We ran rev-vdW-DF2 on Ni(EtCp) adsorbed on Al-terminated NiAl(100) and found that its adsorbate net charge from Bader charge analysis is -1.44 e, its work-function difference between the surface with and without the adsorbate, one adsorbate per 1.0 nm² is -0.66 eV and its wavenumber of the stiffest harmonic adsorbate mode is 3140 1/cm.